## InAl4 (I4/mmm), (110) surface, 8.5 Å film
PBE results
calculated band-gap energy: 0.00 eV

## InGaTe2 (P63mc), 2D slab, 1 layer
HSE06@PBE results
calculated lowest direct band-gap energy E_dir: 2.053 eV

## HfSiO4 (Cmmm), (010) surface, 13.0 Å film
PBEsol results
CBM depth below vacuum: 5.72 eV

## NbWGe2Si2(100) slab (C2/m), 16.3 Å film
r2SCAN results
WF: 4.31 eV